Computed values

[r2SCAN meta-GGA] N_i at the Al3Sc(111)/Ti(0001) CSL interface, 1 solute per 0.87 nm², 1:4 surface unit cell match, twist angle 0°, Ti strain -1.6% and -1.6% (remark: not checked against measurements; an idealized interface, with no sites tried inside the Ti; a lower, rearranged form isn't counted; the conductor would break within itself first): free surface segregation energy, bulk Al3Sc interstitial site → Al3Sc fracture surface (negative when surface-bound) = -0.69 eV
[r2SCAN meta-GGA] nitrogen interstitial at the coincident-site interface joining Al3Sc(111) to the Ta-terminated WC-type TaN(0001) face, 1 solute per 0.87 nm², 1:4 surface unit cell match, twist angle 0°, TaN strain -1.6% and -1.6% (remark: not checked against measurements; an idealized interface, with no sites tried inside the TaN; the host has moments that may be an artifact; the conductor would break within itself first): free surface segregation energy, bulk Al3Sc interstitial site → Al3Sc fracture surface (negative when surface-bound) = -0.72 eV
[r2SCAN meta-GGA] Al3Sc(111)/N-terminated TiN(111) coincidence interface with an interstitial F atom, 1 solute per 0.87 nm², 1:4 surface unit cell match, twist angle 0°, TiN strain -3.4% and -3.4% (remark: not checked against measurements; an idealized interface, with no sites tried inside the TiN; the fracture surfaces are metastable; the conductor would break within itself first): free surface segregation energy, bulk Al3Sc interstitial site → Al3Sc fracture surface (negative when surface-bound) = -2.57 eV
[r2SCAN meta-GGA] interstitial C at the coincidence interface of Al3Sc(111) with Si-terminated 3C-SiC(111), one solute atom per 1.16 nm², matched at 4:13 surface cells, rotated by 13.9°, SiC strained by 4.1% and 4.1% (remark: not checked against measurements; an idealized interface, with no sites tried inside the SiC; the conductor would break within itself first): free surface segregation energy, bulk Al3Sc interstitial site → Al3Sc fracture surface (negative when surface-bound) = -0.67 eV